Simulation summary

We ran HSE06 on FeGeOS (Pca21) and found that its calculated smallest direct band-gap energy Eg,dir is 2.32 eV.

We ran r2SCAN on Sn4InPt3La2 (P-4m2, no. 115) and found that its CIE 1976 lightness is 77, its colour parameter a* is -2, its b* is 1 and its chroma (C*ab) is 3.

When SnNbNi2 (P6_3/mmc, no. 194) is calculated with r2SCAN, the imaginary part of the interband dielectric function at 0.5 eV is 18, the imaginary part of the interband dielectric function at 0.75 eV is 16, the imaginary part of the interband dielectric function at 1 eV is 31, the imaginary part of the interband dielectric function at 1.25 eV is 25, the imaginary part of the interband dielectric function at 1.5 eV is 18 and the imaginary part of the interband dielectric function at 2 eV is 30.

When V2AlF9 (P-3m1, no. 164) is calculated with r2SCAN+U, the Weiss temperature θW is -62 K.